r2SCAN meta-GGA run on Pt8In2Sb in P4/mmm finished: DOS at the Fermi level (SOC included) = 0.41 per eV per atom
r2SCAN+rVV10 run on Y6CuBi2 intermetallic in P-62m finished: DOS at the Fermi level (SOC included) = 0.61 per eV per atom
r2SCAN meta-GGA run on HfTiSn intermetallic in P4/nmm finished: DOS at the Fermi level (SOC included) = 0.49 per eV per atom
r2SCAN meta-GGA run on MnPt5Si in P4/mmm finished: DOS at the Fermi level (SOC included) = 0.55 per eV per atom, E_coh (SOC) = 5.39 eV/atom